First-principles data

Within vdW-DF-cx, a (11-20) thin film of HfSiC2 (film thickness ~10 Å, plane indexed on the ordered lattice, V replacing the outermost Hf atoms) is found to have an E_vac − E_CBM of 4.20 eV.